Calculated properties

HSE06 hybrid DFT run on In2Si2O7 (Fd-3m) finished: computed band gap = 3.7 eV
r2SCAN meta-GGA run on KVO2(SO4)·3H2O (P21) finished: mean Bader basin volume (K) = 19.6 Å³, mean Bader basin volume (V) = 6.7 Å³, mean Bader basin volume (H) = 1.8 Å³, mean Bader basin volume (S) = 3.5 Å³, mean Bader basin volume (O) = 16.1 Å³